First-principles data

[HSE12s] RaPbTeO6 (space group P312, No. 149), (11-20) slab, 8.3 Å film: computed band gap = 3.38 eV
[PBEsol] Fe5Zn (space group Cmmm, No. 65), (010) slab, 11.8 Å film: computed band gap = 0.00 eV